Simulation summary

Compound & Case & Method & Remark & Result \\
\hline
MoO2Cl/MoSi2(110) (tetragonal phase, Mo/Si-terminated) & - & rev-vdW-DF2 & this method missed its lab check & adsorption energy (negative if bound) -4.47 eV; formation energy (against Mo(s), HCl(g), H2O(g) and H2(g)) -2.70 eV \\
H2S/α-Al2O3(1-102) (clean surface) & coverage 0.82 per nm², intact & r2SCAN+rVV10 & not checked against measurements; at best metastable, as a reacted form is lower in r2SCAN+rVV10 & adsorption energy (negative if bound) -0.83 eV \\